Crystal	Symmetry	Case	Method	Remark	Result
zircon (ZrSiO₄)	-	F in an interstitial position (Fᵢ), chemical potentials referenced to the elemental phases	rev-vdW-DF2 with HSE06 band edges	a lower state may be missing; not checked against measurements	midgap formation energy -0.25 eV; equilibrium charge state for a mid-gap Fermi level -1 e
MgZnSe₂	P-4m2, #115	Pb incorporated on the Zn sublattice (Pb_Zn), alloy with an ordered atomic arrangement	DD-RSH-CAM	spin-orbit coupling matters here, and is left out	(+2/+1) defect level above the top of the valence band 1.02 eV; (+2/+1) defect level below the bottom of the conduction band 2.74 eV; (+1/0) defect level above the top of the valence band 1.53 eV; (+1/0) defect level below the bottom of the conduction band 2.22 eV